Calculations on the (100) surface of Mg2HgCdTe4 (space group Pmn21) with r2SCAN+rVV10 yield a specific surface energy of 0.35 J/m^2.
Calculations on the (11$\bar{2}$0) surface of Ti$_2$Cu$_3$Al (space group P6$_3$/mmc, hexagonal) with r2SCAN meta-GGA yield a specific surface energy of 2.03 J/m^2.
With r2SCAN meta-GGA, we obtain for the (20-21) surface of ScMnSi (space group P-62m) a specific surface energy of 1.69 J/m^2.
Calculations on the (21$\bar{3}$0) surface of MnO (space group P6$_3$/mmc, hexagonal) with r2SCAN+U (remark: perhaps lowered by a distortion) yield a specific surface energy of 1.05 J/m^2.
Calculations on the (021) surface of NbNiSi (space group Cmcm, orthorhombic) with r2SCAN meta-GGA yield a specific surface energy of 2.71 J/m^2.
Calculations on the (230) surface of BeAl2GeN4 (space group Pc) with r2SCAN meta-GGA (remark: may be polar) yield a specific surface energy of 2.25 J/m^2.
Calculations on the (110) surface of HgSe (space group P42/mnm) with r2SCAN+rVV10 (remark: perhaps lowered by a distortion) yield a specific surface energy of 0.17 J/m^2.
Calculations on the (22$\bar{1}$) surface of Si$_3$B$_{10}$C (space group Cm, monoclinic) with r2SCAN meta-GGA (remark: may be polar) yield a specific surface energy of 2.66 J/m^2.
With r2SCAN meta-GGA, we obtain for the (110) surface of V$_9$Mn$_{12}$InGa$_2$ (space group I4/mmm, tetragonal) a specific surface energy of 1.92 J/m^2.
With r2SCAN meta-GGA, we obtain for the (110) surface of Fe$_2$GeO$_5$ (space group Ima2, orthorhombic) a specific surface energy of 1.05 J/m^2.
With r2SCAN meta-GGA, we obtain for the (30$\bar{1}$) surface of Ca$_3$La$_{12}$Ni$_5$N$_{15}$ (space group P2, monoclinic) a specific surface energy of 0.69 J/m^2.
With r2SCAN meta-GGA, we obtain for the (0001) surface of Ti$_3$Mn$_2$Si$_3$ (space group P6$_3$/mcm, hexagonal) a specific surface energy of 2.05 J/m^2.